We ran r2SCAN, with independent particles on tetragonal WOs₂Al₃Ge₂ (P4/mmm, tetragonal) and found that its film's extinction coefficient k at 193 nm is 2.82, its film's refractive index n at 193 nm is 2.65 and its thickness for an optical density of 3 at 193 nm is 36 nm. When hexagonal PtB (P6₃/mmc, hexagonal) is calculated with r2SCAN, with independent particles, the film's extinction coefficient k at 193 nm is 2.22 and the film's refractive index n at 193 nm is 1.81.